crystal & symmetry & case & method & bulk modulus [GPa] \\
\hline
Cu$_{3}$AuS$_{2}$ & R32, #155 & - & PBEsol & 71 \\
FePt$_{2}$Ag & P4/mmm, #123 & - & EAM (force field) & 177 \\
LiZn$_{2}$AlSe$_{4}$ & I$\bar{4}$, #82 & - & HSE12+SOC & 53 \\
Cd$_{3}$AsCl$_{3}$ & Pm, #6 & - & PET-OMAD-S (machine-learned potential) & 22 \\
CsRbLa$_{2}$O$_{4}$ & P$\bar{6}$m2, #187 & - & optB88-vdW & 72 \\
Ga$_{2}$AlAs$_{2}$Bi & P3m1, #156 & at the lattice parameters of Ga$_{2}$AlAs$_{2}$Sb & GAM & 54 \\
CoGa$_{2}$ & Fddd, #70 & - & MACE-MPA-0 (machine-learned potential) & 108 \\
Sr$_{2}$CoPd$_{3}$Al$_{4}$ & P$\bar{4}$m2, #115 & - & PET-OMat-S (machine-learned potential) & 74 \\
Mg$_{5}$Zn$_{2}$Se$_{3}$Te$_{4}$ & R3m, #160 & - & PET-OMAD-S (machine-learned potential) & 42 \\
Nb3Co4Ge2Si2 & Immm & - & PBEsol & 221 \\
Ti$_{3}$MoAl$_{2}$ & Cmmm, #65 & - & PET-MAD-S 1.6 (machine-learned potential) & 126 \\
FrKNaAs & P-3m1 & - & r2SCAN & 8 \\